compound; case; theory; remark; effective CN in cation plane 1, numbered from the surface inward and averaged over both faces; effective CN in cation plane 2, numbered from the surface inward and averaged over both faces; effective CN in cation plane 3, numbered from the surface inward and averaged over both faces; effective CN in cation plane 4, numbered from the surface inward and averaged over both faces
vacuum-separated ZrO2 (001) slab containing 7 cation planes and constructed from the tetragonal structure (space group P42/nmc); indexed on a 3.6 × 3.6 × 5.2 Å cell, bare; r2SCAN+rVV10; not checked against measurements; 4.6; 5.8; 6.3; 6.4